First-principles data

- Ba$_{2}$ZnAl$_{4}$Si$_{3}$ (barium zinc aluminum silicide) (space group P-4m2, no. 115): r2SCAN electric field gradient V$_{zz}$ at Ba -2.13 ×10²¹ V/m², Ba-site field-gradient asymmetry parameter 0.06, absolute value of the nuclear quadrupole coupling constant of barium 12.2 MHz, Ba NQR frequency ν$_{NQR}$ (highest line) 6.08 MHz, electric field gradient V$_{zz}$ at Zn -5.24 ×10²¹ V/m², Zn-site field-gradient asymmetry parameter 0.00
- SrRh$_{3}$Sn$_{2}$ intermetallic (space group P6/mmm, no. 191): r2SCAN 4d-projected local density of states at the Fermi level per eV per strontium atom 0.12, 4d-projected local density of states at the Fermi level per eV per rhodium atom 0.43, 5s-projected local density of states at the Fermi level per eV per tin atom 0.018, 5p-projected local density of states at the Fermi level per eV per tin atom 0.23
- monoclinic RbAgCrTe3 (space group P21/m, #11): r2SCAN+rVV10 Cr local moment 3.11 Bohr magnetons
- Rb$_{2}$RaBr$_{4}$ (rubidium radium bromide) (space group I-42d, no. 122): r2SCAN+rVV10 atomic volume 36.2 Å^3/atom
- NiIr$_{3}$ intermetallic (space group P-6m2, no. 187): r2SCAN ΔH$_{f}$ 0.07 eV/atom
- K3NaMo2O8 (space group P-3m1): r2SCAN number of 3p electrons per potassium atom in filled states 6.0, barycentre of the filled part of the K 3p band referenced to the valence band edge E$_{v}$ -11.04 eV, number of 4d electrons per molybdenum atom in filled states 3.5, barycentre of the filled part of the Mo 4d band referenced to the valence band edge E$_{v}$ -3.07 eV, number of 2p electrons per oxygen atom in filled states 4.9, barycentre of the filled part of the O 2p band referenced to the valence band edge E$_{v}$ -1.34 eV
- LaRhSe (lanthanum rhodium selenide) (space group P3m1, no. 156): r2SCAN interband ε$_{2}$ at 3 eV 11, interband ε$_{2}$ at 5 eV 7.8
- NaB$_{15}$ (sodium boride) (space group I2$_{1}$2$_{1}$2$_{1}$, no. 24): r2SCAN energy separation between the two highest valence bands 0.33 eV
- Ca$_{4}$AuSnN$_{2}$ (calcium gold tin nitride) (space group Amm2, no. 38): r2SCAN N(E$_{F}$) including spin-orbit coupling 0.21 per eV per atom
- Ag$_{3}$IrF$_{7}$ (silver iridium fluoride) (space group Cm, no. 8): r2SCAN Ir local moment 0.47 Bohr magnetons
- V$_{2}$WMo$_{2}$ intermetallic (space group R-3m, no. 166): r2SCAN elastic stiffness C11 372 GPa, elastic stiffness C12 177 GPa, elastic stiffness C13 207 GPa, elastic stiffness C33 336 GPa, elastic stiffness C44 118 GPa, elastic stiffness C14 29.2 GPa
- rhombohedral DyNi3Al9 (space group R32, #155): r2SCAN elastic stiffness C11 233 GPa, elastic stiffness C12 66.2 GPa, elastic stiffness C13 47.3 GPa, elastic stiffness C33 243 GPa, elastic stiffness C44 84.1 GPa, elastic stiffness C14 0.2 GPa
- Pt5Cu4Zn (space group P4/mmm): r2SCAN number of 5d electrons per platinum atom in filled states 9.2, E$_{F}$-referenced center of mass of the occupied Pt 5d partial DOS -3.00 eV, number of 3d electrons per copper atom in filled states 9.7, E$_{F}$-referenced center of mass of the occupied Cu 3d partial DOS -2.32 eV, number of 3d electrons per zinc atom in filled states 10, E$_{F}$-referenced center of mass of the occupied Zn 3d partial DOS -7.24 eV
- Cs$_{2}$LaPu$_{3}$O$_{12}$ (cesium lanthanum plutonium oxide) (space group C2/m, no. 12): r2SCAN+U net spin moment 0.00 Bohr magnetons per atom
- Mg$_{2}$Na$_{3}$P$_{5}$O$_{16}$ (space group P2/c, no. 13): r2SCAN density of states effective mass for electrons 0.56 m_0, conduction band effective density of states N$_{c}$ at 300 K 1e+19 per cm³, splitting between the lowest and second-lowest conduction bands 0.23 eV, effective mass of a hole (m*$_{h}$) 8.8 m_0, density of states effective mass of holes 11 m_0, VB effective density of states at 300 K 8.6e+20 per cm³
- Y6CdSi2S14 (space group P3): r2SCAN minimum silicon–sulfur bond distance d$_{min}$ 2.09 Å, minimum cadmium–sulfur bond distance d$_{min}$ 2.63 Å, minimum yttrium–sulfur bond distance d$_{min}$ 2.78 Å
- C$_{2}$H$_{8}$I$_{2}$N$_{4}$S$_{2}$ (space group C2/c, no. 15): r2SCAN+rVV10 hole effective mass m$_{h}$* at 9° from [001] 0.93 m_0, hole effective mass along the b axis 2.9 m_0, hole mass 9° off the bc-plane normal 6.4 m_0
- Ti$_{2}$FeIr intermetallic (space group P4/mmm, no. 123): r2SCAN theoretical band gap E$_{g}$ 0.00 eV
- Rb$_{2}$Li$_{2}$PbO$_{4}$ (rubidium lithium lead oxide) (space group C2/m, no. 12): HSE06 theoretical direct band gap 3.13 eV, theoretical band-gap energy (incl. SOC) 3.01 eV, theoretical spin-orbit-corrected direct band-gap energy 3.14 eV
- YCu$_{4}$Au$_{8}$ intermetallic (space group I4/mmm, no. 139): r2SCAN Cu–Cu nearest-neighbor distance 2.62 Å, minimum copper–gold bond distance d$_{min}$ 2.64 Å, minimum yttrium–gold bond distance d$_{min}$ 3.05 Å
- tetragonal RbK2Mg2F7 (space group I4/mmm, #139): HSE06 theoretical band gap E$_{g}$ 8.99 eV
- SrCa$_{2}$CuF$_{8}$ (strontium calcium copper fluoride) (space group P-1, no. 2): r2SCAN+U absolute value of the nuclear quadrupole coupling constant of calcium 1.51 MHz, Ca NQR frequency ν$_{NQR}$ (highest line) 0.312 MHz, electric field gradient V$_{zz}$ at Cu -17.9 ×10²¹ V/m², Cu-site field-gradient asymmetry parameter 0.18, absolute value of the nuclear quadrupole coupling constant of copper 95.0 MHz, Cu NQR frequency ν$_{NQR}$ (highest line) 47.8 MHz
- Li3NpHf2S6 (space group C2/m): r2SCAN atomic volume 18.5 Å^3/atom
- SrAgW$_{2}$O$_{8}$ (strontium silver tungsten oxide) (space group P-1, no. 2): r2SCAN B$_{0}$ 69 GPa
- EuCuIn4 (space group Cmcm): r2SCAN minimum copper–indium bond distance d$_{min}$ 2.63 Å, In–In nearest-neighbor distance 2.96 Å, minimum europium–indium bond distance d$_{min}$ 3.25 Å
- Zr$_{2}$TiIr$_{3}$ intermetallic (space group Immm, no. 71): r2SCAN interband ε$_{2}$ at 0.5 eV 32, interband ε$_{2}$ at 0.75 eV 39, interband ε$_{2}$ at 1 eV 33, interband ε$_{2}$ at 1.25 eV 27, interband ε$_{2}$ at 1.5 eV 25, interband ε$_{2}$ at 2 eV 22
- NiRu3As6P2 (space group P2/m): r2SCAN ΔH$_{f}$ -0.43 eV/atom
- Tl$_{2}$CdTiO$_{4}$ (thallium cadmium titanium oxide) (space group Pmn2$_{1}$, no. 31): r2SCAN+rVV10 electric field gradient V$_{zz}$ at Tl -16.3 ×10²¹ V/m², Tl-site field-gradient asymmetry parameter 0.29, electric field gradient V$_{zz}$ at Cd -8.27 ×10²¹ V/m², Cd-site field-gradient asymmetry parameter 0.66, electric field gradient V$_{zz}$ at Ti 2.11 ×10²¹ V/m², Ti-site field-gradient asymmetry parameter 0.69
- Y$_{2}$Ni$_{2}$Ga intermetallic (space group Cmmm, no. 65): r2SCAN interband ε$_{2}$ at 0.5 eV 64, interband ε$_{2}$ at 0.75 eV 41, interband ε$_{2}$ at 1 eV 29, interband ε$_{2}$ at 1.25 eV 24, interband ε$_{2}$ at 1.5 eV 23, interband ε$_{2}$ at 2 eV 17
- LaCuSnSe2S (space group Cmcm): HSE06 theoretical direct band gap 1.97 eV, theoretical band-gap energy (incl. SOC) 1.78 eV, theoretical spin-orbit-corrected direct band-gap energy 1.94 eV
- Ba$_{2}$CeAcSe$_{4}$ (barium cerium actinium selenide) (space group P2/m, no. 10): r2SCAN+rVV10 atomic volume 32.1 Å^3/atom
- C$_{12}$H$_{14}$O$_{4}$S$_{3}$ (space group P-1, no. 2): r2SCAN+rVV10 electron effective mass 5.60 m_0